Within DFT-r2SCAN, the monoclinic Ga2O6Sr3 (013) surface (P21/c, no. 14) is found to have a surface energy of 0.87 J/m2. Within DFT-r2SCAN, the trigonal Rh3SbZn2 (10-12) surface (P-3m1, no. 164) is found to have a surface energy of 1.23 J/m2. Within DFT-r2SCAN, the hexagonal AlNdNi (20-21) surface (P-62m, no. 189) (no spin) is found to have a surface energy of 1.29 J/m2. the cubic PdTa3 (211) surface (Pm-3n, no. 223) was studied in DFT-r2SCAN, where its surface energy equals 2.64 J/m2.